compound & space group & theory & result & measured \\
\hline
BaTa$_2$O$_6$ & P4/mmm & hybrid DFT (HSE06) & ρ 7.821 g/cc; mean NN distance 2.062 angstrom; lattice parameter along the a axis 3.958 angstrom; cell parameter along the c axis 8.068 angstrom; average Ba-site bond length (12 nearest neighbors) 2.788 angstrom & BaTa2O6 (hexagonal, P6/mmm): density = 7.65 g/cm³ (experimental density) \\
Si$_4$GePt$_3$ & R3 & DFT (r2SCAN) & ρ 9.417 g/cc; mean NN distance 2.387 angstrom; lattice parameter along the a axis 8.341 angstrom; cell parameter along the c axis 6.763 angstrom; average Pt-site bond length (4 nearest neighbors) 2.411 angstrom & - \\
Sc$_3$In$_2$N$_5$ & I4/mmm & DFT (PBEsol) & ρ 6.120 g/cc; mean NN distance 2.238 angstrom; lattice parameter along the a axis 3.209 angstrom; cell parameter along the c axis 22.89 angstrom; average In-site bond length (6 nearest neighbors) 2.289 angstrom & - \\
Cd$_5$SSe$_2$Te$_2$ & R3m & DFT (r2SCAN) & ρ 6.855 g/cc; mean NN distance 2.875 angstrom; lattice parameter along the a axis 4.091 angstrom; cell parameter along the c axis 50.51 angstrom; average Cd-site bond length (6 nearest neighbors) 2.903 angstrom & - \\
FrRb$_2$I$_2$Br & Cm & DFT (r2SCAN) & ρ 3.947 g/cc; mean NN distance 3.632 angstrom; lattice parameter along the a axis 27.39 angstrom; b 5.227 angstrom; cell parameter along the c axis 9.064 angstrom; β (conventional cell) 109.3 degrees & - \\
In$_3$AlAs$_4$ & Amm2 & DFT (r2SCAN) & ρ 5.165 g/cc; mean NN distance 2.550 angstrom; lattice parameter along the a axis 4.241 angstrom; b 8.484 angstrom; cell parameter along the c axis 11.99 angstrom; average As-site bond length (4 nearest neighbors) 2.599 angstrom & - \\
Nb$_2$O$_5$ & P2$_1$/m & r²SCAN+D3(BJ) & ρ 5.057 g/cc; mean NN distance 1.838 angstrom; lattice parameter along the a axis 6.659 angstrom; b 3.794 angstrom; cell parameter along the c axis 6.910 angstrom; β (conventional cell) 90.12 degrees & Nb2O5 (monoclinic): density = 4.6 g/cm³ \\
3R-AgAlO$_2$ & - & DFT (r2SCAN) & ρ 6.292 g/cc; mean NN distance 1.966 angstrom; lattice parameter along the a axis 2.880 angstrom; cell parameter along the c axis 18.39 angstrom; shortest interatomic distance involving Ag 2.111 angstrom & a = 2.89, c = 18.27 Å \\